Computed values

clean anatase TiO2(101) surface, ordered monolayer of the thiol C8H18S (R-SH → RS* + H*, R = octyl, H* on a surface anion), surface density 3.45 molecules per nm², 2 in each cell / rev-vdW-DF2 (remark: this kind of calculation missed its lab check; such tilts were far too large; protons moved, so the layer isn't quite the equation's product) / mean tilt of the tails from the surface normal: 50.5 degrees